Calculated properties

Formula, System, Theory, Remark, Result
"free-standing HfO2 slab (parent phase: antipolar orthorhombic Pbca, orientation: (100), cation layers: 6)", "each surface loses 2 O per 26 Å² cell and gains 2 F per O lost, hkl referred to a 10.0 × 5.2 × 5.0 Å cell", LDA on r2SCAN+rVV10 geometries, not checked against measurements, "surface energy (mean of both faces, relative to the crystal and free HF and H2O at 0 K) -1.02 J/m²; energy relative to the bulk monoclinic (P21/c) phase and free HF and H2O at 0 K -250.3 meV per cation; energy of the crystal that it was cut from relative to the bulk monoclinic (P21/c) phase 28.9 meV per cation; energy change from the bare film (per O replaced by 2 F, taking up HF and giving off H2O, negative if favorable) -2.617 eV; magnitude of the difference between its faces' vacuum levels 0.00 eV"
free-standing (-111) slab of monoclinic (P21/c) Hf0.5Zr0.5O2 with 5 cation layers, "strained +3% along both in-plane axes, Hf and Zr on alternating atomic planes, nothing adsorbed", LDA on r2SCAN+rVV10 geometries, not checked against measurements, "surface energy (mean of both faces, relative to the equally strained crystal) 1.45 J/m²; energy relative to the bulk monoclinic (P21/c) phase without strain 536.5 meV per cation; energy of the equally strained crystal that it was cut from relative to the bulk monoclinic (P21/c) phase without strain 115.4 meV per cation; magnitude of the difference between its faces' vacuum levels 0.01 eV"
free-standing (100) slab of monoclinic (P21/c) ZrO2 with 2 cation layers, clean surface, r2SCAN+rVV10, not checked against measurements, surface energy (mean of both faces) 1.81 J/m²; energy relative to the bulk monoclinic (P21/c) phase 1562.3 meV per cation; magnitude of the difference between its faces' vacuum levels 0.00 eV